Computed values

| crystal | space group | case | functional | remark | result |
|---|---|---|---|---|---|
| orthorhombic Nb3Ru6MnFe2 | Immm | - | hybrid DFT (HSE06) | doubtful: the average over energy may be far from the value at the Fermi level itself, and can even change the other way | electronic DOS in a window of about ±0.4 eV centered on the Fermi energy 0.265 states/eV per atom |
| Ta3C2 | P4/mbm | - | r2SCAN+SOC | - | electronic DOS in a window of about ±0.4 eV centered on the Fermi energy 0.382 states/eV per atom |
| orthorhombic ordered Hf0.5Zr0.5AuAl | Amm2 | - | DFT (LDA) | - | electronic DOS in a window of about ±0.4 eV centered on the Fermi energy 0.376 states/eV per atom |
| rhombohedral Pd3O8 | R-3 | lattice fixed to that of Ni3O8 | LAK | - | electronic DOS in a window of about ±0.4 eV centered on the Fermi energy 0.454 states/eV per atom |
| orthorhombic Zr2TiCo6Sn3 | Immm | - | DFT-PBEsol | - | electronic DOS in a window of about ±0.4 eV centered on the Fermi energy 0.510 states/eV per atom; near-E_F spin polarization -0.55 %; largest on-site spin moment 1.057 μ_B |
| VTeSe | P2/m | - | DFT (r2SCAN) | - | electronic DOS in a window of about ±0.4 eV centered on the Fermi energy 0.566 states/eV per atom; near-E_F spin polarization 70.04 %; largest on-site spin moment 1.476 μ_B |
| orthorhombic Mg2CuPt3Zn6 | Imm2 | - | DFT (r2SCAN) | - | electronic DOS in a window of about ±0.4 eV centered on the Fermi energy 0.310 states/eV per atom; largest normal-mode wavenumber at the simulation cell's Brillouin-zone center 301.3 1/cm; enthalpy of mixing ΔH_mix from the P6/mmm end members MgPt2Zn3 and MgCu2Zn3 -19.00 meV atom⁻¹ |
| Ge7Si5C2 | R3m | - | optPBE-vdW | - | electronic DOS in a window of about ±0.4 eV centered on the Fermi energy 0.096 states/eV per atom |
| tetragonal MgCuCd2Se4 | I-42m | - | DFT (LDA) | - | electronic DOS in a window of about ±0.4 eV centered on the Fermi energy 0.586 states/eV per atom |
| orthorhombic ScTiIn | Cmcm | - | HISS | - | electronic DOS in a window of about ±0.4 eV centered on the Fermi energy 0.152 states/eV per atom; near-E_F spin polarization 25.58 %; largest on-site spin moment 1.683 μ_B |
| orthorhombic V4Pd | Fmmm | - | SCAN+rVV10 | - | electronic DOS in a window of about ±0.4 eV centered on the Fermi energy 1.228 states/eV per atom |
| Ti4TaNbMo6 | Cm | - | hybrid DFT (HSE06) | - | electronic DOS in a window of about ±0.4 eV centered on the Fermi energy 0.643 states/eV per atom; enthalpy of mixing ΔH_mix from the Amm2 end members Ti2NbMo3 and Ti2TaMo3 0.227 meV atom⁻¹ |
| La3Y3InGa2Ge3 | C2 | +3% biaxial strain in the (001) plane, other dimensions held | hybrid DFT (HSE06) | - | electronic DOS in a window of about ±0.4 eV centered on the Fermi energy 0.589 states/eV per atom; E_strain 22.66 meV atom⁻¹; mean in-plane stress σ_∥ (positive = tensile) 4.250 GPa |
| cubic Laves phase NdPt2 | - | - | DFT (r2SCAN) | - | electronic DOS in a window of about ±0.4 eV centered on the Fermi energy 1.587 states/eV per atom; near-E_F spin polarization 66.18 %; largest on-site spin moment 3.474 μ_B |
| tetragonal ScNbSn | P4/nmm | - | r2SCAN+rVV10 | - | electronic DOS in a window of about ±0.4 eV centered on the Fermi energy 0.761 states/eV per atom |
| triclinic Mo4Cr | P-1 | - | HSEsol | - | electronic DOS in a window of about ±0.4 eV centered on the Fermi energy 0.487 states/eV per atom |
| HfTi5Mo2Ga4 | C2/m | +2.4% biaxial strain in the (001) plane | BLYP | - | electronic DOS in a window of about ±0.4 eV centered on the Fermi energy 0.688 states/eV per atom |
| hexagonal Zr6NiIn2 | P-62m | - | MS2 | - | electronic DOS in a window of about ±0.4 eV centered on the Fermi energy 1.148 states/eV per atom |
| tetragonal ordered Y3Zn1.5Hg0.5In | I4mm | - | DFT (r2SCAN) | - | electronic DOS in a window of about ±0.4 eV centered on the Fermi energy 0.657 states/eV per atom; largest normal-mode wavenumber at the simulation cell's Brillouin-zone center 183.4 1/cm; enthalpy of mixing ΔH_mix from the P4/mmm end members Y3Zn2In and Y3Hg2In 4.657 meV atom⁻¹ |
| tetragonal YMn2Al2C | P4/mmm | - | MS-PBEl | - | electronic DOS in a window of about ±0.4 eV centered on the Fermi energy 0.398 states/eV per atom; near-E_F spin polarization -24.39 %; largest on-site spin moment 1.347 μ_B |
| trigonal Ti2MoC2Si | P3m1 | - | hybrid DFT (HSE06) | - | electronic DOS in a window of about ±0.4 eV centered on the Fermi energy 0.315 states/eV per atom |
| monoclinic Ag3CuIn2 | Pm | - | DFT (LDA) | doubtful | electronic DOS in a window of about ±0.4 eV centered on the Fermi energy 0.246 states/eV per atom |
| monoclinic ordered Sn3.5Ge3Si0.5Pb | Pm | - | DFT-PBEsol | - | electronic DOS in a window of about ±0.4 eV centered on the Fermi energy 0.125 states/eV per atom; enthalpy of mixing ΔH_mix from the Pm end members Sn7Ge6Si3 and Sn7Ge6Pb3 10.58 meV atom⁻¹ |
| cubic Ni4Mg3In5 | P-43m | lattice fixed to that of Pt4Mg3In5 | HISS | - | electronic DOS in a window of about ±0.4 eV centered on the Fermi energy 0.432 states/eV per atom |
| monoclinic Nb2SO3 | Pm | - | DFT (r2SCAN) | - | electronic DOS in a window of about ±0.4 eV centered on the Fermi energy 0.367 states/eV per atom |
| hexagonal TaTi2AlB8 | P6/mmm | - | AM05 | - | electronic DOS in a window of about ±0.4 eV centered on the Fermi energy 0.205 states/eV per atom |
| tetragonal ordered Ca5Mg0.5Cd0.5 | I4/mmm | - | DFT (r2SCAN) | - | electronic DOS in a window of about ±0.4 eV centered on the Fermi energy 0.944 states/eV per atom |
| cubic MgCoSb | F-43m | - | HISS | - | electronic DOS in a window of about ±0.4 eV centered on the Fermi energy 0.533 states/eV per atom |
| tetragonal ordered Mg2.5Cd0.5Zn2Sn | I4/mmm | (001) biaxial strain, ε = +2.4% | v2-sregTM | - | electronic DOS in a window of about ±0.4 eV centered on the Fermi energy 0.357 states/eV per atom |
| monoclinic NiWSe4 | P2/c | - | hybrid DFT (HSE06) | doubtful: a missing or small moment may come from starting with too little spin, or none | electronic DOS in a window of about ±0.4 eV centered on the Fermi energy 0.464 states/eV per atom |
| LiZrSe2 | P-3m1 | - | rev-vdW-DF2 | - | electronic DOS in a window of about ±0.4 eV centered on the Fermi energy 0.404 states/eV per atom |
| cubic NiSn2 | Fm-3m | - | hybrid DFT (HSE06) | doubtful: the k-mesh, or the interpolation on it, may be too coarse | electronic DOS in a window of about ±0.4 eV centered on the Fermi energy 0.377 states/eV per atom |